The (0 0 1) surface of Sc3In2Se6 (C2/m) was studied in r²SCAN+rVV10, where its surface formation energy equals 0.17 J m⁻².

Within DFT (r2SCAN), the (110) surface of ZrNiBC (P4/nmm) (no spin) is found to have a surface formation energy of 2.03 J m⁻².

The (1 1 1) surface of G-phase Ti6Ni7Al16 (spin-unpolarized) was studied in DFT (r2SCAN), where its surface formation energy equals 1.87 J m⁻².

Within r²SCAN+rVV10, the (100) surface of TiGe2O6 (C2/c) is found to have a surface formation energy of 0.81 J m⁻².

Within DFT (r2SCAN), the (01-18) surface of Sb8Se3 (R-3m) (remark: perhaps lowered by a distortion) is found to have a surface formation energy of 0.34 J m⁻².

Within DFT (r2SCAN), the (1 0 0) surface of CaTe2O5 (P21/c) is found to have a surface formation energy of 0.33 J m⁻².

Within r²SCAN+rVV10, the (1 1 0) surface of cubic double perovskite Sr2AlSbO6 is found to have a surface formation energy of 1.84 J m⁻².

Within DFT (r2SCAN), the (0 1 -3) surface of ordered Sc0.125Al0.875TiN2 (P-1) is found to have a surface formation energy of 1.51 J m⁻².

Within r²SCAN+rVV10, the (1 1 0) surface of MgRu2Sb (Fm-3m) is found to have a surface formation energy of 2.00 J m⁻².

Within DFT (r2SCAN), the (3-1-21) surface of Hf12TiN7 (R-3) is found to have a surface formation energy of 1.97 J m⁻².

Within DFT (r2SCAN), the (1 3 1) surface of Ta3AlC (Cmcm) is found to have a surface formation energy of 2.75 J m⁻².

The (110) surface of In3PS3 (Pmn21) was studied in r²SCAN+rVV10, where its surface formation energy equals 0.63 J m⁻².

Within DFT-PBEsol, the (40-1) surface of Cu2ZrTe3 (C2/m) is found to have a surface formation energy of 0.29 J m⁻².

Within r²SCAN+rVV10, the (0001) surface of Bi3InS6 (R3m) is found to have a surface formation energy of 0.14 J m⁻².

Within r²SCAN+D4, the (0001) surface of Sb3Te4 (R-3m) is found to have a surface formation energy of 0.15 J m⁻².

The (10-17) surface of Ta2Nb2C3 (R-3m) was studied in DFT (r2SCAN), where its surface formation energy equals 2.07 J m⁻².

The (1 0 5) surface of Pd2Cu3 (P4/mmm) was studied in DFT (r2SCAN), where its surface formation energy equals 1.64 J m⁻².

Within DFT (r2SCAN), the (2 1 0) surface of orthorhombic BaSi2 is found to have a surface formation energy of 0.48 J m⁻².

The (112) surface of Sc2Ge (Pnma) was studied in r²SCAN+rVV10, where its surface formation energy equals 1.69 J m⁻².

The (1 1 1) surface of Mg5Au4Ge (P4/mmm) was studied in DFT (r2SCAN) (remark: perhaps lowered by a distortion), where its surface formation energy equals 0.87 J m⁻².

The (1 0 3) surface of Nd5Ir2Pb (I4/mcm) was studied in DFT (r2SCAN), where its surface formation energy equals 0.95 J m⁻².

Within DFT (r2SCAN), the (1 1 1) surface of BaYF5 (C2/c) is found to have a surface formation energy of 0.58 J m⁻².

The (10-13) surface of Hf2SnN MAX phase (P63/mmc) was studied in DFT (r2SCAN), where its surface formation energy equals 1.36 J m⁻².

Within DFT (r2SCAN), the (1 1 0) surface of GdYAl4 (F-43m) is found to have a surface formation energy of 1.40 J m⁻².